DFT results

compound, symmetry, case, method, remark, result
a-InGaZnO (In:Ga:Zn = 4:1:1), -, "In atom (bonded to 6 O; 3.54 Å from the defect) at interstitial H (charge +1; as a hydroxyl; nearest metals In at 2.4 Å, In at 2.8 Å, In at 2.8 Å, In at 2.9 Å and Ga at 3.0 Å)", r2SCAN meta-GGA, "not checked against measurements; a learned potential made the glass; without the cell's charged background, about 0.2 eV higher per unit of positive charge; with the core hole its sign may differ", "initial-state In 1s core-level shift (CLS) from the mean In binding energy in the defect-free film 0.01 eV; initial-state contribution to the In 1s binding energy shift, referenced to the same atom with no defect present 0.16 eV"
F2 adsorbed on β-Si3N4(0001) with 6.0 NH2 and 6.0 NH per nm², -, "coverage 0.67 per nm², reacted: split into NH2F (with NH2 from the surface, unbound) and F (on Si), 1 F-F bond opened", r2SCAN+rVV10, -, Σq_Bader over the original adsorbate atoms -1.29 e; VL shift upon adsorption 0.63 eV
"N,N'-dimethylacetamidinate adlayer on the (0001) surface of cobalt", -, "1.33 nm² cell, Me-amd: N,N'-dimethylacetamidinate", rev-vdW-DF2, not checked against measurements, "average formation energy per adsorbate at a coverage of 0.8 nm⁻², relative to gas-phase CH4, NH3 and H2 3.11 eV; average formation energy per adsorbate at a coverage of 1.5 nm⁻², relative to gas-phase CH4, NH3 and H2 3.19 eV; average formation energy per adsorbate at a coverage of 2.3 nm⁻², relative to gas-phase CH4, NH3 and H2 3.25 eV; average formation energy per adsorbate at a coverage of 3.0 nm⁻², relative to gas-phase CH4, NH3 and H2 3.27 eV; average formation energy per adsorbate at a coverage of 3.8 nm⁻², relative to gas-phase CH4, NH3 and H2 3.52 eV"
gas-phase reaction Zr(OH)(OMe)3 → Zr(OMe)3 + OH, -, -, a collision-limit estimate on PBE0-D3(BJ), not checked against measurements, log10 of the upper limit to the high-pressure-limit rate constant (s⁻¹) at 200 °C -37.8; log10 of the upper limit to the high-pressure-limit rate constant (s⁻¹) at 300 °C -28.1; log10 of the upper limit to the high-pressure-limit rate constant (s⁻¹) at 400 °C -21.2
diamond-cubic Ge, Fd-3m, "N on a lattice site adjacent to Si on a lattice site, at the measured lattice, charge +1, C3v symmetry, local vibrational mode: the 3rd highest of 4, shared by the defect's N and Si, 2-fold degenerate", r2SCAN meta-GGA, -, harmonic vibrational frequency 311 1/cm; vibrational wavenumber in the harmonic approximation using a cell with 64 sites and a single k point 320 1/cm; ω_harm (defect ²⁸Si → ³⁰Si) 308 1/cm; harmonic vibrational frequency with the defect's ¹⁴N replaced by ¹⁵N 307 1/cm
monoclinic GaInO4Zn, P2/m, "F atom occupying an O lattice site adjacent to a Li atom occupying a Zn lattice site, Ga and Zn ordered in rows, charge +1, spin 1/2, on the O site with 3 In and 1 Zn at a mean 2.12 Å, about Cs symmetry, nucleus: In with 6 O at 2.14 to 2.24 Å, 4.58 Å from the atom with the most spin, mean of 2 alike", DD-PBE0 on HSE06 geometries, -, local spin population from Voronoi analysis 0.000 electrons
HfO2 film on Ge(001), -, "interface 1, the upper (001) face of Ge against HfO2", TASK, one small model of the interface; the same calculation in HSE06 missed its lab check, "valence band offset, E_VBM(Ge) − E_VBM(a-HfO2) 1.47 eV; ΔEC = EC(a-HfO2) − EC(Ge) 3.13 eV"
an isolated pair of neutral As and Cs atoms, -, "lowest electronic state found, relative to the separate atoms", scalar-relativistic ωB97M-V, not checked against measurements, interatomic potential at 1.3 Å 68.64 eV; interatomic potential at 1.4 Å 46.98 eV; interatomic potential at 1.5 Å 31.94 eV; interatomic potential at 1.6 Å 21.56 eV; interatomic potential at 1.8 Å 9.544 eV; interatomic potential at 2 Å 3.979 eV
the reaction ZnCl2* → ZnCl* + Cl* on Rh(111), -, -, r2SCAN+rVV10//rev-vdW-DF2, the same calculation in rev-vdW-DF2 missed its lab check; the slab's lower magnetic state isn't used, Ea from the adsorbed reactant 0.16 eV; transition-state energy relative to the gas-phase reactant -2.11 eV
InGaZnO4 (space group R3m) with 1.56% F substitution on the O sublattice (7.7×10²⁰ cm⁻³), -, "crystal with Ga and Zn in separate layers, periodic array of neutral dopants, site beside 1 Ga and 3 Zn, at the undoped r2SCAN lattice, site symmetry 3m, no spin-orbit coupling", TASK on r2SCAN geometries, not checked against measurements, theoretical undoped host band gap 2.672 eV
TiSi2, Cmcm, "H migration by the interstitial mechanism, no tunneling, in the fastest direction, along [100], under 1 bar of H2, as if the solution stayed dilute and no compound formed", r2SCAN+rVV10 + harmonic transition-state theory on rescaled r2SCAN geometries and vibrations, not checked against measurements, log10 permeability in atoms/(m·s) at 100 °C 0.5; log10 permeability in atoms/(m·s) at 400 °C 8.9; log10 permeability in atoms/(m·s) at 800 °C 12.8
rutile SnO2, P42/mnm, As on O's site, r2SCAN with HSE06 band edges, a lower state may be missing; an unsure finite-size correction; the host's gap may be too narrow; this method missed its lab check, transition level ε(3+/1+) measured from the VBM 2.40 eV; transition level ε(3+/1+) measured down from the CBM 0.45 eV
interstitial hydrogen in amorphous indium zinc oxide (In:Zn = 1:1), -, "N = 162 atoms, sample 1", HISS + transition-state theory with r2SCAN prefactors, "a learned potential made the glass; the activation energy is too high, to judge by measurements", "log10 D (cm²/s) at 100 °C, q = +1 -17.3; log10 D (cm²/s) at 200 °C, q = +1 -13.8; log10 D (cm²/s) at 300 °C, q = +1 -11.6; log10 D (cm²/s) at 400 °C, q = +1 -10.1"
the gas-phase ligand exchange SiCl(CH3)3 + AlH3 → SiH(CH3)3 + AlH2Cl, -, -, PBE0-D3(BJ)//ωB97X-D3(BJ), not checked against measurements, "Δ‡H at 298 K (singlet PES, referenced to separated reactants) -1.2 kJ mol⁻¹"
gas-phase DEA reaction P(O)H + e⁻ → PH⁻ + O, -, -, B2GP-PLYP-D3(BJ)//ωB97X-D3(BJ), not checked against measurements, minimum energy thermochemically required for the reaction at 0 K 4.83 eV
H_i in a-In-Ga-Zn-O (In:Ga:Zn = 1:4:1), -, "averaged across sites, EF at the CBM, relative to half the H2 energy", HSE06 hybrid DFT, a learned potential made the glass; not checked against measurements, energy of formation for charge state +1 -0.29 eV; formation energy of the defect with charge -1 (non-hydride configurations excluded at charge -1) 0.85 eV
the reaction BH2OC(CH3)(CHC(CH3)(O))* → BHOC(CH3)(CHC(CH3)(O))* + H* on Mo(321), -, -, RPBE//rev-vdW-DF2, not checked against measurements, ΔE of reaction with adsorbates at infinite separation -0.68 eV
reaction Ir(MeCp)(chd)* → Ir(chd)* + (MeCp)* on Ir(111) precovered with 5.0 O per nm², -, "1.61 nm² cell, chd: 1,3-cyclohexadiene", harmonic transition-state theory on r2SCAN+rVV10//rev-vdW-DF2, "the same calculation in rev-vdW-DF2 missed its lab check on clean surfaces' barriers; the barrier may be too high, as the path starts above the reactants' lowest state; DFT didn't follow the whole path; may be too fast, as any rise to the separated fragments isn't counted", log10 of the forward rate constant in s⁻¹ at 200 °C 4.9; log10 of the forward rate constant in s⁻¹ at 300 °C 6.4; log10 of the forward rate constant in s⁻¹ at 400 °C 7.5
Σ9 (111)/(-1-15)[1-10] asymmetric tilt grain boundary in bcc Nb, -, -, PBEsol + Landauer transport, the same calculation in r2SCAN missed its lab check, specific resistance 0.772 fΩ m²; mean electron reflection probability for incidence from the (111) grain 59.1 %; mean electron reflection probability for incidence from the (-1-15) grain 60.2 %; specific Landauer conductance (per unit area) 0.7734 ×10¹⁵ S/m²
gas-phase reaction SbMe2(OH) → SbMe2 + OH, -, -, a collision-limit estimate on ωB97M(2)//PBE0-D3(BJ), not checked against measurements, log10 of the upper limit to the high-pressure-limit rate constant (s⁻¹) at 200 °C -21.3; log10 of the upper limit to the high-pressure-limit rate constant (s⁻¹) at 300 °C -14.6; log10 of the upper limit to the high-pressure-limit rate constant (s⁻¹) at 400 °C -9.8
"(100)-oriented 180° domain boundary in polar orthorhombic HfO2, space group Pca2_1", -, "under -1% biaxial strain in the plane perpendicular to the polar axis, tetragonal pattern retained, polar layers displaced by ½ unit cell", r2SCAN meta-GGA, not checked against measurements; the cell's two walls differ, "σDW 490.9 mJ/m²; barrier for rigid one-step wall motion, O staying in its cation tetrahedron 9.5 mJ/m²"
Al3Ti, I4/mmm, "free-standing 1.14 nm thick (112) film, D022 structure, 5 atomic layers", RPBE on rescaled r2SCAN geometries, functionals differ widely on its moments, DOS at EF 0.555 states/(eV atom)
free pair of neutral scandium and molybdenum atoms, -, lowest of the calculated electronic states, scalar-relativistic r2SCAN, -, ΔE from the lowest to the next-lowest electronic configuration found at R = 0.4 Å 0.17 eV; ΔE from the lowest to the next-lowest electronic configuration found at R = 1 Å 0.20 eV; ΔE from the lowest to the next-lowest electronic configuration found at R = 1.1 Å 0.04 eV; ΔE from the lowest to the next-lowest electronic configuration found at R = 1.2 Å 0.77 eV; ΔE from the lowest to the next-lowest electronic configuration found at R = 1.5 Å 0.59 eV; ΔE from the lowest to the next-lowest electronic configuration found at R = 1.6 Å 0.09 eV
added fluorine atom in amorphous WN, -, "in one cell, at the highest saddle of the easiest endless path, with nearby atoms W 2.05, N 2.26, N 2.30, W 2.40, W 2.45 Å away", r2SCAN meta-GGA, a learned potential made the glass, QTAIM charge on F -0.75 e; approximate volume change per added F atom 5.6 Å³; maximum atomic displacement in the host (occurring for N) 1.33 Å